r2SCAN meta-GGA predicts that La4Zn3Bi8 [I-42m] has a ρ of 9.04 g/cm^3, an energy above the convex hull of competing phases of 23 meV per atom, a cohesive energy of 3.26 eV per atom and a Fermi-level density of states of 0.26 per eV per atom. r2SCAN meta-GGA gives GaGe2Sb [R3m, rhombohedral] a formation energy per atom of -0.06 eV per atom. r2SCAN meta-GGA gives the Ba-Pt compound Ba8Pt5 [Amm2, orthorhombic] a calculated electronic band gap of 0.00 eV. DD-r2SCANH with spin-orbit coupling gives CuGeSe7Y3 [P63, hexagonal] an E_g^dir − E_g (DD-r2SCANH) of 0.01 eV. r2SCAN meta-GGA predicts that the Sc-Pt compound Sc5Pt3 [P63/mcm, hexagonal] has a ρ of 8.67 g/cm^3, an energy above the convex hull of competing phases of 29 meV per atom, a cohesive energy of 5.73 eV per atom and a Fermi-level density of states of 0.91 per eV per atom. r2SCAN meta-GGA predicts that copper cadmium germanium sulfide (Cu2CdGeS4) [I-42m, tetragonal] has a formation energy per atom of -0.52 eV per atom. r2SCAN meta-GGA predicts that MgO4Te [P2/c, monoclinic] has a cell volume per atom of 11.0 Å^3/atom. r2SCAN meta-GGA gives the Co-Cu-Al compound CoCu3Al6 [P3m1, trigonal] a plasma frequency anisotropy ω_p,mid/ω_p,max along the principal axes of 1, a solar absorptance α_s (flat surface) of 45 %, a visible light transmission (VLT) at 10 nm film thickness of 19.8 %, a localised surface plasmon Q factor (−ε_1/ε_2) for 555 nm light of 0.00, a 555 nm reflectivity of 49 % and an absolute reflectance anisotropy between polarizations at 555 nm of 2 points.